DFT results

vdW-DF-C09 predicts that the (101) surface plane of Mg4AlSn (P4/mmm, no. 123) (film thickness 15.4 Å) has a workfunction of 3.34 eV.
r2SCAN+SOC gives the (111) surface plane of Hf6Zr2N (Fm-3m, no. 225) (film thickness 20.6 Å) a workfunction of 4.52 eV.
BLYP gives the (110) surface of HfPdCu (I4mm) (9.5 Å film) a workfunction of 3.53 eV.
DFT-r2SCAN predicts that the (100) surface plane of AgCo2NiF8 (Cmmm, no. 65) (film thickness 9.9 Å) (remark: not the ground state) has a workfunction of 6.36 eV.